{"compound": "clean p(2×2)-reconstructed Si(100) surface with asymmetric (buckled) dimers after uptake of 6.8 F atoms/nm²", "system": "reaction HF(g) → F(surface) + 1/2 H2(g), A = 1.18 nm² per surface cell", "method": "r2SCAN+rVV10", "remark": "this method missed its lab check on metals", "mean reaction energy (from zero up to this coverage) [eV]": -2.06}
{"compound": "substitutional N on the O site in amorphous In-Zn-O (In:Zn = 2:1)", "system": "O site originally coordinated by two Zn (1.94, 2.03 Å) and two In (2.19, 2.20 Å), Fermi level at the CBM, relative to ½N₂ and ½O₂", "method": "HISS", "remark": "a learned potential made the glass; not checked against measurements, and a related check on crystals missed; one site in one model", "formation energy (charge +1) [eV]": 6.01, "formation energy (charge -1) [eV]": 4.07}
{"compound": "bare W(110)", "system": "inhibitor layer of butyltrihydroxysilane (bound by Si(nBu)(OH)3 → SiC4H11O3* + ½ H2), 1.48 nm² cell, 0.7 molecules per nm²", "method": "r2SCAN+rVV10", "work function [eV]": 4.29}
{"compound": "slab of hexagonal wurtzite AlN(0001) in contact on both sides with the Mo-terminated surface of short-circuited MoN(0001) electrodes", "system": "ferroelectric thickness 8 cation layers, mismatch strain applied to NiAs-type MoN, abrupt junctions, one domain, layer 1 next to the electrode that P points away from", "method": "r2SCAN+rVV10", "remark": "not checked against measurements", "density of states at the Fermi level in cation plane 7 [per eV per cation]": 0.0084, "density of states at the Fermi level in cation plane 8 [per eV per cation]": 0.035}